Computed values

When Nb5MoCN5 in P3m1 is calculated with r2SCAN, the N(E) within ~0.4 eV of E_F is 0.244 states/eV per atom.

When NbW2Mo9 in Immm is calculated with PBEsol, the N(E) within ~0.4 eV of E_F is 0.581 states/eV per atom, the isotropic shear modulus μ (Hill approximation) is 128.3 GPa, the Young's modulus (Voigt–Reuss–Hill average) is 333.7 GPa, the highest phonon frequency at q = 0 for the cell used in the calculation is 271.7 cm^-1, the ΔH_mix relative to NbMo3 (Immm) and WMo3 (Immm) is -5.071 meV per atom and the Poisson's ratio (Voigt–Reuss–Hill average) is 0.301.

We ran WC on W2RhCuAl8 in P312 and found that its N(E) within ~0.4 eV of E_F is 0.510 states/eV per atom.

We ran PBEsol on Zr8FeNiCo2 in P422 and found that its N(E) within ~0.4 eV of E_F is 1.221 states/eV per atom, its isotropic shear modulus μ (Hill approximation) is 25.33 GPa, its Young's modulus (Voigt–Reuss–Hill average) is 71.07 GPa, its highest phonon frequency at q = 0 for the cell used in the calculation is 242.5 cm^-1, its ΔH_mix relative to Zr4FeCo (I422) and Zr4NiCo (I422) is 5.609 meV per atom and its Poisson's ratio (Voigt–Reuss–Hill average) is 0.403.

When Mg2CaBN3 in P63/mmc (-1% biaxial strain in the (0001) plane) is calculated with PBEsol, the N(E) within ~0.4 eV of E_F is 0.199 states/eV per atom, the E_strain is 1.673 meV per atom and the average in-plane stress (σ_xx + σ_yy)/2 (tensile > 0) is -1.948 GPa.

We ran PBEsol on Cu6SiO8 in F-43m and found that its N(E) within ~0.4 eV of E_F is 0.564 states/eV per atom, its spin polarisation in the vicinity of the Fermi level is 10.02 %, its C11 is 29.83 GPa, its C12 is 37.56 GPa, its C44 is 9.14 GPa and its maximum atom-resolved spin moment is 0.456 μB.

When Au2In5Sn3 in P1 is calculated with r2SCAN (remark: doubtful), the N(E) within ~0.4 eV of E_F is 0.384 states/eV per atom and the ΔH_mix relative to AuSn4 (Ccce) and AuIn4 (Ccce) is -11.84 meV per atom.

When ordered AgBr0.5I1.25Cl0.25 in Cm is calculated with PBEsol+D3(BJ), the N(E) within ~0.4 eV of E_F is 0.542 states/eV per atom.